TM gives Zn4OTe3 (P-43m) a cell volume per atom of 22.9 Å3/atom.